Simulation summary

compound, space group, case, functional, density of electronic states g(E) within roughly 0.4 eV on either side of the Fermi level [states/eV per atom]
Y₂Ge₂Bi, "P4/mbm, No. 127", "V_Ge (q = 0) defect, 30-atom supercell", r2SCAN+rVV10+SOC, 0.467
Zn₈Cu₄Ag, "C2/m, No. 12", "In_Zn defect (12-fold site), substitution level 1/16", DFT (r2SCAN), 0.174